Computed values

r2SCAN meta-GGA run on monoclinic C2Y3 (space group C2/m) finished: volume = 20.5 A^3/atom
r2SCAN meta-GGA run on GaNV2 MAX phase, no spin finished: volume = 11.5 A^3/atom
r2SCAN meta-GGA run on wurtzite zinc oxide (space group P6_3mc) finished: E_form = -1.64 eV atom⁻¹; vs experimental value: formation enthalpy = -350.46 kJ/mol (single crystal, 298.15 K, calorimetry)
r2SCAN+U run on rhombohedral MgNi4O8 (space group R-3m) finished: shear elastic modulus = 76 GPa, tensile modulus = 191 GPa
r2SCAN meta-GGA run on monoclinic CuO6RhSr3 (space group C2/c) finished: volume = 13.6 A^3/atom
derived from r2SCAN and from the RPA on formation and cohesion (on r2SCAN's orbitals) run on monoclinic C5Hf6O (space group C2/m) finished: random-phase approximation energy of formation relative to the DFT value = 0.022 eV atom⁻¹
HSE06 hybrid DFT run on CdAsP (space group Pna21) finished: computed E_gap = 1.85 eV
AFQMC on cohesion (against r2SCAN+rVV10) run on SrCd2Cl6 (space group P-31m) finished: ΔE_coh (AFQMC − DFT) = -0.09 eV atom⁻¹